MACE-MPA-0 (machine-learned potential) predicts that Sb2 Se3 Sn3 Te3 [C2/m] has a formation energy of -0.24 eV per atom.